| Crystal | Symmetry | Case | Method | Remark | Result |
|---|---|---|---|---|---|
| zircon (ZrSiO$_{4}$) | - | F$_{O}$–Y$_{Zr}$ center, charge +1, spin 1/2, about C1 symmetry, nucleus: Y with 7 O at 2.15 to 2.62 Å and 1 F at 2.34 Å, part of the defect, 2.62 Å from the atom with the most spin | PBEsol on HSE06 geometries | the isotropic part lacks core polarization | isotropic ⁸⁹Y hyperfine coupling a 2.02 MHz; axial ⁸⁹Y hyperfine coupling b (A∥ = a + 2b) -0.91 MHz |
| tetragonal TiSrO$_{3}$ | I4/mcm, no. 140 | vanadium-for-Ti substitution, charge 0, spin 1/2, about C1 symmetry, nucleus: O with 1 V at 1.94 Å, 1 Ti at 1.95 Å and 2 Sr at 2.64 to 2.67 Å, 1.94 Å from the atom with the most spin | r²SCAN on HSE06 geometries | some of the distortion may be the host's own; in a test radical the isotropic part was over 25% off the all-electron value | isotropic ¹⁷O hyperfine coupling a 0.11 MHz; axial ¹⁷O hyperfine coupling b (A∥ = a + 2b) -3.77 MHz |
| gaseous GaF3(SMe2) | - | name: (dimethyl sulfide)trifluorogallium | binary-encounter-Bethe (BEB) theory on G0W0 levels//ωB97X-D3(BJ) | not checked against measurements | total electron-impact ionization cross section at 12 eV 0.0526 Å²; total electron-impact ionization cross section at 15 eV 0.671 Å²; total electron-impact ionization cross section at 20 eV 3.51 Å²; total electron-impact ionization cross section at 30 eV 8.35 Å²; total electron-impact ionization cross section at 50 eV 13.2 Å²; total electron-impact ionization cross section at 70 eV 14.8 Å² |
| Ru at a Ni site of the [001] Σ5 (210) symmetric tilt grain boundary in C1 (CaF2-type) NiSi$_{2}$ | - | ground-state solute position, one solute per 1.30 nm² of boundary | r2SCAN meta-GGA | - | shortest Ru-Si distance from the solute 2.38 Å; Bader charge of the Ru solute -0.94 e; Voronoi volume of the Ru solute 13.4 Å³ |
| N$_{2}$H$_{4}$* decomposition to NH$_{2}$NH* + H* over Mo(110) in the presence of coadsorbed ethylcyclopentadienyl (EtCp) at 2.3 nm⁻² | - | in-plane cell area 1.75 nm² | RPBE//rev-vdW-DF2 | not checked against measurements | reaction energy (each species adsorbed separately) -0.59 eV |
| adsorbed SiHCl$_{3}$ → adsorbed SiCl$_{3}$ + adsorbed H on Co/Si-terminated CoSi(100) bearing 0.6 iPr-dad ligands per nm² | - | 1.56 nm² cell, iPr-dad: 1,4-diisopropyl-1,4-diazabutadiene | harmonic transition-state theory on RPBE//rev-vdW-DF2 | may be too fast, as any rise to the separated fragments isn't counted | log10 of the forward rate constant in s⁻¹ (200 °C) 10.9; log10 of the forward rate constant in s⁻¹ (300 °C) 11.3; log10 of the forward rate constant in s⁻¹ (400 °C) 11.6; log10 of the reaction probability per collision from the gas (300 °C, if the layer doesn't block it) -0.9 |
| the product complex of the gas-phase protolysis Rh(CH2CHCH2)3 + CH3CH2OH → Rh(CH2CHCH2)2(CH3CH2O) + CH3CHCH2 | - | singlet | ωB97M-V//ωB97X-D3(BJ) | not checked against measurements | enthalpy at 298 K relative to the separated reactants -9.7 kJ/mol |
| saddle point for the gas-phase SiCl(CH$_{3}$)$_{3}$ + HBr → SiBr(CH$_{3}$)$_{3}$ + HCl protonolysis reaction | - | on the S = 0 spin surface | ωB97X-D3(BJ) | - | magnitude of the imaginary frequency 312 cm-1; total Hirshfeld charge on the first reactant's atoms 0.15 e |
| aqueous cleavage of the Si-C bond of SiF3-C≡CH (a cluster model of a low-k film, as made or after a plasma) by OH⁻ | - | 3 extra explicit H2O, [etchant] = 1 M, associative pathway | LC-ωPBE-D3(BJ)/SMD//B3LYP-D4 | this method missed its lab check; no saddle was found, so a constrained structure stands in for it | Gibbs energy of the first transition state relative to the separated reactants (Si-O forms and H transfer, 25 °C) 36.7 kJ/mol |
| amorphous phase of Hf$_{2}$Si$_{2}$O$_{5}$N$_{2}$ | - | one He atom, at one cell's bottleneck, in a ring of 3 Hf, 2 Si, 2 N and 3 O atoms, centred 1.93 Å from the nearest atom of the undisturbed glass, closest contact He to O 2.08 Å | r²SCAN+rVV10 | not checked against measurements; a learned potential made the glass | barrier to permeation (highest point of the easiest path through the glass, relative to the free gas) 0.85 eV; barrier to diffusion (highest point of the easiest path through the glass, relative to the lowest site) 0.86 eV; zero-point correction to the barrier to permeation 0.06 eV |
| outward diffusion of O at the Ru(10-11) surface | - | 1.5 O atoms/nm², from its most stable site up to 2.15 Å deep to that on the surface | rev-vdW-DF2 | this method missed its lab check | overall barrier (without zero-point energy) 0.08 eV; zero-point correction to the barrier -0.05 eV; rate prefactor (300 °C) 1.2e+13 s⁻¹ |
| near-interfacial V_O defect with one H atom added, a-Al$_{2}$O$_{3}$ on a-SiO$_{2}$ | - | 1.2 Å into the a-Al$_{2}$O$_{3}$ from interface 2 | r2SCAN meta-GGA | one site in one model; a lower structure may be missing; not checked against measurements | binding energy (positive if bound) relative to a free H atom (Fermi level at mid-gap of amorphous Al2O3) 2.97 eV |
| the intermediate in the aqueous cleavage of the In-P bond of In(OH)2(H2O)-PH2 (a cluster model of InP) by OH⁻ | - | no further explicit waters, etchant at 1 mol/L, hydrolysis; at this point: with the bond broken and no new group other than water on the metal | ωB97M-V/SMD//B3LYP-D4 | - | In-P Wiberg bond order (bond to the leaving group) 0.07; intrinsic atomic orbital charge on the central In 1.61 e; intrinsic atomic orbital charge on the leaving P -0.63 e |
| gas-phase abstraction process Al(CH$_{3}$CH(CH$_{3}$)O)(CH$_{3}$)$_{2}$ + CF$_{3}$ → Al(CH$_{3}$CH(CH$_{2}$)O)(CH$_{3}$)$_{2}$ + CHF$_{3}$ | - | - | ωB97X-D3(BJ) | - | activation entropy at 298 K and 1 bar (from separated reactants, doublet path) -181.6 J/(mol K); zero-point contribution to the activation enthalpy (from separated reactants, doublet path) -11.6 kJ/mol |
| crystalline CuCl | F-43m | etch reaction CuCl(s) + DME(g) → CuCl(DME)(g) (DME = 1,2-dimethoxyethane) | HSE06-D3(BJ)//r²SCAN+rVV10 | only r2SCAN+rVV10 has a lab check's verdict | overall reaction energy per atom removed 1.16 eV |
| GaAs | F-43m | C on As's site at the Ga core of the Frank partial of vacancy type, Burgers vector 1/3⟨111⟩, line along ⟨110⟩, fault plane (111), lowest core structure found, one defect per 16.0 Å of line | HSE06 on r²SCAN geometries | the same calculation in r2SCAN missed its lab check in Si; includes the potential of a charged line, which depends on the cell | binding energy to the dislocation (positive if they attract, charge -1) 0.39 eV |
| gaseous SeOF2 | - | from the crystal with space group Pca21, 4 formula units per primitive cell | rev-vdW-DF2 | the crystal's bond lengths may be wrong, to judge by measurements | dipole moment 2.81 D; lowest harmonic wavenumber 226 cm-1; mean Se-O bond length 1.604 Å; mean Se-F bond length 1.788 Å |
| Si$_{2}$Cl$_{6}$ at Ni-terminated Ni$_{2}$Si(100) (δ phase, b < a < c axis convention) precovered by 1.9 PF$_{3}$ per nm² | - | in-plane cell area 1.05 nm² | rev-vdW-DF2 | - | shortest bond from adsorbate Cl to surface Ni 2.29 Å; longest Cl-Si bond length within the adsorbate 2.10 Å; Si-Si bond length within the adsorbate 2.35 Å |
| amorphous Ta2O5 with 4.7 OH per nm² | - | surface O atom (bonded to H and Ta, and to Al of the adsorbate; 0.8 Å below the adsorbate-free surface's top heavy atom) beside the adsorbed product of the step O-H* + O-AlMeCl* → (O)2AlCl* + CH4 (earlier: AlMe2Cl monomer binds at O-H and loses Me as CH4), coverage 0.79 per nm² | r²SCAN+rVV10 | one small patch, and a learned potential made the glass; the surface is metastable, as it has a lower form; the product may have lower forms | bond length O-H 0.96 Å; bond length O-Ta 2.20 Å; bond length O-Al (to the adsorbate) 1.79 Å |
| non-crystalline In-Zn oxide of metal composition In:Zn = 1:2 | - | O atom (bonded to 4 In at 2.09 to 2.31 Å), pristine, quenched model 6 | r²SCAN with semicore states | such values missed their lab check; a learned potential made the glass | quadrupole coupling C_Q of ¹⁷O 2.06 MHz |
| non-crystalline Ga-Zn oxide of metal composition Ga:Zn = 1:5 | - | O atom (neighbours Ga at 1.95 Å (which has 3 O), Zn at 1.96 Å (4 O), Ga at 1.96 Å (5 O), Zn at 2.07 Å (4 O); 3.03 Å from the defect) at an O vacancy with one H 2.8 Å away (charge -1; as H on metal; the missing O was bonded to 1 Ga and 2 Zn; the metals nearest to the vacant site are Zn at 1.5 Å, Ga at 1.6 Å, Zn at 1.9 Å, Zn at 3.2 Å and Zn at 3.5 Å) | r²SCAN ΔSCF | not checked against measurements; a learned potential made the glass; metals trap two of the electrons, and in HSE06 such forms are almost never as stable as charge +1; without the cell's charged background, about 0.2 eV higher per unit of positive charge | core-level O 1s binding-energy shift (relative to its element's mean in the defect-free film) 0.40 eV |
| reaction Ru(EtCp)2* → Ru(EtCp)* + (EtCp)* on Al-terminated RuAl(100) precovered with 4.3 C2H5 per nm² | - | in-plane cell area 1.61 nm² | harmonic transition-state theory on RPBE//rev-vdW-DF2 | the saddle has no imaginary mode on a rigid slab; DFT didn't follow the whole path; may be too fast, as any rise to the separated fragments isn't counted; the reactant is unbound in this method, so this means little | log10 of the forward rate constant in s⁻¹ (200 °C) -18.4; log10 of the forward rate constant in s⁻¹ (300 °C) -13.0; log10 of the forward rate constant in s⁻¹ (400 °C) -9.1 |
| MgO | - | N$_{O}$–Ti$_{Mg}$ center, charge +2, spin 1/2, about C2v symmetry, nucleus: Ti with 5 O at 1.98 to 2.01 Å and 1 N at 2.00 Å, part of the defect, 2.0 Å from the atom with the most spin | HSE06 hybrid DFT | not checked against measurements | quadrupole coupling eQVzz/h of ⁴⁷Ti -12.5 MHz; field-gradient asymmetry η 0.31 |
| otherwise clean Si$_{0.5}$Ge$_{0.5}$(001)(2×1) of an unrelaxed epilayer lattice-locked to silicon, −2.0% biaxial strain | - | reaction GaCH3* → Ga* + CH3* (decomposition of an adsorbed fragment; the group's CH3 moves to a surface Ge atom that is bonded to its site) bridging neighbouring atoms of two dimers in one row (Si and Si), A = 2.36 nm² per surface cell | transition-state theory on RPBE//r²SCAN+rVV10 | r2SCAN+rVV10 missed its lab check on barriers; one random arrangement of the alloy; the reference surface relaxed to a lower form | log10 of the rate constant of crossing the barrier in s⁻¹ (400 °C) 4.6; log10 of the rate constant of crossing the barrier in s⁻¹ (600 °C) 6.5; log10 of the rate constant of crossing the barrier in s⁻¹ (800 °C) 7.7; log10 of the rate constant of crossing the barrier in s⁻¹ (1000 °C) 8.5 |
| aminated monoclinic HfO2(001), with 3.8 bridging NH2 and 3.8 bridging OH per nm², then modified (NH2 replaced by Br: 2.8 per nm²) | - | recoil ejection of Br from the surface, 5.984 eV Br recoil perpendicular to and away from the surface, site 0.15 Å below the outermost atom, 2 Br–Hf surface bonds, cell area 1.06 nm², 0 K, one run | r²SCAN molecular dynamics | - | kinetic energy of the Br along the normal (at 14.8 fs) 5.41 eV; kinetic energy of the Br along the normal (at 28.3 fs) 4.67 eV; kinetic energy of the Br along the normal (at 43.3 fs) 3.97 eV; kinetic energy of the Br along the normal (at 61.3 fs) 3.35 eV; kinetic energy of the Br along the normal (at 79.3 fs) 2.90 eV; kinetic energy of the Br along the normal (at 98.8 fs) 2.52 eV |
| HfO$_{2}$/SiO$_{2}$ on strained Si$_{0.75}$Ge$_{0.25}$(001) lattice-matched in plane to Si | - | Si atom (bonded to 1 H at 1.48 Å, 2 Si at 2.34 to 2.36 Å and 1 Ge at 2.39 Å; bonded to the added H; 1.5 Å into the Si0.75Ge0.25 from the Si0.75Ge0.25/SiO2 interface at the channel's upper face) at a Si vacancy with added 3 H (charge +1; 2.9 Å into the Si0.75Ge0.25 from the Si0.75Ge0.25/SiO2 interface at the channel's upper face) in a stack | r²SCAN ΔSCF on HSE06 geometries | atoms' shifts narrowly missed their lab check; one small model of the interface; the alloy is an ordered stand-in; the frozen core made Si's shifts 12% too large in test molecules | core-level Si 2p binding-energy shift (relative to the mean line inside the Si0.75Ge0.25 without the defect) -0.07 eV |
| unmodified GaN (10-10) surface | - | ordered monolayer of the thiol C10H5F17S (R-SH → RS* + H*, R = 1H,1H,2H,2H-perfluorodecyl, H* on a surface anion), 3.04 × 10¹⁴ molecules/cm², 1 per cell | BEEF-vdW on rev-vdW-DF2 geometries | not checked against measurements | reaction energy per molecule (from the uncoated surface and the gas, negative if favourable) -3.39 eV |
| tetragonal TiPbO$_{3}$ | P4mm, no. 99 | Se$_{O}$ center, Wyckoff 1b site with 1 Ti neighbours, mean distance 1.76 Å, under the most favourable growth conditions, Δμ_Se = -0.06 eV and Δμ_O = -1.41 eV relative to the elemental phases | r²SCAN with HSE06 band edges | not checked against measurements | formation energy with Fermi level at valence band top (charge +4) 0.72 eV; formation energy with Fermi level at valence band top (charge +3) 1.18 eV; formation energy with Fermi level at valence band top (charge +2) 1.49 eV; formation energy with Fermi level at valence band top (charge +1) 1.98 eV; formation energy with Fermi level at valence band top (charge 0) 2.68 eV; formation energy with Fermi level in mid gap 2.68 eV |
| amorphous oxide with a metal composition of In:Ga:Zn = 3:2:1 | - | Ga atom (bonded to 6 O; to 5 O without the defect; 2.46 Å from the defect) at interstitial H (charge -1; as a hydroxyl; nearest metals Zn at 2.4 Å, Ga at 2.4 Å, Ga at 2.5 Å, Ga at 2.7 Å and In at 2.9 Å) | HSE06 on r²SCAN geometries | such values missed their lab check; a learned potential made the glass; metals trap two of the electrons, and in HSE06 such forms are almost never as stable as charge +1; includes a lasting rearrangement of the glass | quadrupole coupling C_Q of ⁷¹Ga 4.2 MHz |
| a bilayer of ZrSSe (S-Zr-Se from the bottom) on ZrS2 sliding from AbC AcB to AbC BaC stacking | - | sites lettered from the bottom, anions in capitals, strained to a common lattice | DFT-LDA | not checked against measurements | peak interlayer shear stress (out of AbC BaC stacking) 226 MPa |
| unmodified TiN (100) surface | - | ordered monolayer of the carboxylic acid C7HF5O2 (R-COOH → RCOO* + ½ H2, R = pentafluorophenyl), 2.8 × 10¹⁴ molecules/cm², 1 per cell | optB88-vdW on rev-vdW-DF2 geometries | this kind of calculation missed its lab check; such changes were mostly too negative; noisy by about 0.05 eV | change in work function on coating 1.18 eV |
| reaction Ir(acac)3* → Ir(acac)2* + acac* on Ir(211) precovered with 5.5 CH$_{3}$ per nm² | - | 1.82 nm² cell, acac: acetylacetonate | rev-vdW-DF2 | this method missed its lab check on clean surfaces' barriers | activation barrier from the adsorbed reactant 2.42 eV; energy of the transition state relative to the gas-phase reactant 1.38 eV |